Calculated properties

NbPd6Cu (space group No. 65), ordered Cmmm structure; hybrid DFT (HSE06) (remark: doubtful: it includes the strain energy of another functional's geometry); formation energy -0.4 eV atom⁻¹
Mg3SnPb2As3Sb3 (space group No. 8); optB88-vdW (remark: doubtful: it includes the strain energy of another functional's geometry); formation energy -0.2 eV atom⁻¹
Mg3S2Se (space group No. 160); hybrid DFT (HSE06) (remark: doubtful: it includes the strain energy of another functional's geometry); formation energy -1.5 eV atom⁻¹
PbZn5Te6 (space group No. 156); DFT (LDA) (remark: doubtful: it includes the strain energy of another functional's geometry); formation energy -0.2 eV atom⁻¹
Sn2Cd2SeTe3 (space group No. 166); DFT (r2SCAN); formation energy -0.4 eV atom⁻¹
Y2ReRu2 (space group No. 71); DFT (LDA); formation energy -0.2 eV atom⁻¹
NaLi2LaBi2 (space group No. 164); DFT (r2SCAN); formation energy -0.9 eV atom⁻¹
Hf2S2TeSe (space group No. 44); DFT (r2SCAN); formation energy -1.5 eV atom⁻¹
ScPtCuAl (space group No. 216); PET-OMat-S (machine-learned potential); formation energy -0.8 eV atom⁻¹
Zr2WAu (space group No. 123); hybrid DFT (HSE06) (remark: doubtful: it includes the strain energy of another functional's geometry); formation energy -0.2 eV atom⁻¹
RuCoSi (space group No. 129); MACE-MPA-0 (machine-learned potential); formation energy -0.4 eV atom⁻¹
Be8HfNb3 (space group No. 69); PET-MAD-S 1.6 (machine-learned potential); formation energy -0.2 eV atom⁻¹
Ti5Ir (space group No. 12); DFT (r2SCAN); formation energy -0.4 eV atom⁻¹
In3GaAl2Sb5P (space group No. 8); LAK; formation energy -0.3 eV atom⁻¹
In2ZrBr6 (space group No. 148); DFT (LDA) (remark: doubtful: it includes the strain energy of another functional's geometry); formation energy -1.5 eV atom⁻¹
HfZr2STe5 (space group No. 8); rev-vdW-DF2; formation energy -1.0 eV atom⁻¹
In2Te3 (space group I41md); PET-MAD-S 1.6+D3(BJ) (machine-learned potential); formation energy -0.4 eV atom⁻¹ [measured: In2Te3 (F-43m): formation enthalpy -191.7 kJ/mol]
SrVAsO6 (space group No. 149); DFT (r2SCAN); formation energy -2.4 eV atom⁻¹
YMn3Ga9 (space group No. 12); SevenNet-0 (machine-learned potential); formation energy -0.3 eV atom⁻¹
ZnHgSSe (space group No. 10); MS0; formation energy -0.1 eV atom⁻¹
C7H7BrN2O (space group No. 2); rVV10; formation energy -0.3 eV atom⁻¹
AuAg4CuSn4 (space group No. 6); SevenNet-l3i5 (machine-learned potential); formation energy 0.0 eV atom⁻¹
Y3IrO (space group No. 167); DFT (r2SCAN); formation energy -1.7 eV atom⁻¹
TaNb2C (space group No. 65); PET-OMat-S (machine-learned potential); formation energy -0.3 eV atom⁻¹